CaSn₂Se₃ in P3̄m1
functional: MACE-MPA-0 (machine-learned potential)
compression modulus: 47 GPa